DFT results

crystal, symmetry, system, theory, result
CsKGeS2, C2/m, -, r2SCAN+rVV10, formation energy -1.02 eV/atom
ZnZr8N4, I4/m, F interstitial, r²SCAN, binding energy of one added F atom 3.80 eV; volume that one added F atom takes up 8.8 Å³; change of the cell's net moment with one F atom added 0.00 μB
Hg4CdTeS4, I-4m2, -, r2SCAN+rVV10, share of the equilibrium shape on {001} 36.4 %
BaPdSi3, I4mm, H interstitial, r²SCAN, binding energy of one added H atom -0.16 eV; volume that one added H atom takes up 8.6 Å³; change of the cell's net moment with one H atom added 0.00 μB
Pr2NiGe3, P6/mmm, -, r²SCAN, formation energy -0.85 eV/atom
RbBiSe2, R-3m, -, r2SCAN+rVV10, bulk modulus 38 GPa
Sr3Cu4Ag4, Immm, -, r²SCAN, density 6.37 g/cm³; energy above competing phases 97 meV/atom; cohesive energy 3.04 eV/atom; states at Fermi level 0.33 per eV per atom
NiCoO3, R-3, -, r²SCAN, bulk modulus 241 GPa
Ca2Nb3O8, C2/m, -, r²SCAN, elongation of the equilibrium shape 1.17; flatness of the equilibrium shape 1.25; share of the equilibrium shape on its main form of face 40 %; mean surface energy of the equilibrium shape 0.81 J/m²; formation energy of a 5 nm particle -2.887 eV per atom; sphericity of the equilibrium shape 0.916
CoNbTe5, Cmcm, -, r2SCAN+rVV10, volume 26.0 Å³/atom
Ti2PdCu2, P4/nmm, (110) surface, the study of adsorption in HSE06+D4 (starting from r2SCAN's structures), adsorption energy of H by HSE06+D4 -1.06 eV; adsorption energy of CO by HSE06+D4 -3.54 eV; adsorption energy of H less that of CO by HSE06+D4 2.48 eV
Cu2CdSnSe2S2, C2, -, HSE, calculated least direct gap 0.86 eV; calculated band gap with spin-orbit coupling 0.83 eV
LaPt5, P6/mmm, (30-31) face, r²SCAN, work function 4.35 eV
ordered Rb0.5K0.5Cl, R-3m, -, HSE, calculated least direct gap 6.35 eV
TaPd6Cd, P4/mmm, (001) face, r²SCAN, surface energy 1.34 J/m2
NaNbO3 (phase Q), -, (210) face, r2SCAN+rVV10, surface energy 1.15 J/m2